DFT results

Na3TlI4 (No. 65); r2SCAN meta-GGA; orientationally averaged electronic relative permittivity εr,∞: 3.653; long-wavelength refractive index n∞ averaged over polarisation directions: 1.911
NaLi2WO3F3 (R3); r2SCAN meta-GGA; orientationally averaged electronic relative permittivity εr,∞: 2.615; long-wavelength refractive index n∞ averaged over polarisation directions: 1.617; optical anisotropy Δn (ne − no): -0.111
selenium trioxide (No. 52); r2SCAN meta-GGA; orientationally averaged electronic relative permittivity εr,∞: 4.707; long-wavelength refractive index n∞ averaged over polarisation directions: 2.170
Pb2Cd2S3Te (No. 8); DFT (PBEsol) (remark: doubtful); orientationally averaged electronic relative permittivity εr,∞: 14.82; long-wavelength refractive index n∞ averaged over polarisation directions: 3.850